{"compound": "amorphous In-Zn oxide (In:Zn = 1:1)", "system": "In atom (bonded to 6 O at 2.11 to 2.36 Å), defect-free, quenched sample 3", "method": "LAK on r2SCAN geometries", "remark": "such values missed their lab check, which had only other elements; a learned potential made the glass", "quadrupole coupling C_Q of ¹¹⁵In [MHz]": 203}
{"compound": "SiF* dissociation to F* + Si* over Si-terminated Mo3Si(110)", "method": "rev-vdW-DF2", "remark": "not checked against measurements", "reaction energy (each species adsorbed separately) [eV]": -0.08}